Computed values

C (space group Fd-3m), Ru on C's site, charge -1, spin 1/2, about C3v symmetry, nucleus: C with 4 C at 1.52 to 1.55 Å, 3.8 Å from the atom with the most spin, mean of 3 alike | r2SCAN on HSE06 geometries (remark: in a test radical the isotropic part was over 25% off the all-electron value) | ¹³C isotropic hyperfine parameter a_iso: 50.2 MHz | dipolar part of the ¹³C hyperfine interaction, (A∥ − A_iso)/2: 2.18 MHz
4H-silicon carbide (space group P63mc, no. 186), gold atom occupying a silicon lattice site, 4H polytype, charge -1, spin 1, on the hexagonal site of Si, about Cs symmetry, nucleus: C with 3 Si at 1.83 to 1.84 Å and 1 Au at 2.14 Å, 2.14 Å from the atom with the most spin, mean of 2 alike | DFT-HSE06 (remark: the ground state is unsure) | ¹³C isotropic hyperfine parameter a_iso: 20.8 MHz | dipolar part of the ¹³C hyperfine interaction, (A∥ − A_iso)/2: 15.0 MHz | site spin magnetisation (Voronoi-cell integration): 0.339 electrons | site-projected net spin of s character (PAW sphere): 0.012 electrons | local p-channel spin population (PAW-sphere projection): 0.181 electrons